First-principles data

Cd1 Hg1 S3 Te2 Zn3 in Cm was studied in mBEEF (remark: doubtful: it includes the strain energy of another functional's geometry), where its energy of mixing from Cd2Zn3S3Te2 and Hg2Zn3S3Te2 in the Cm structure equals 0.564 meV/atom.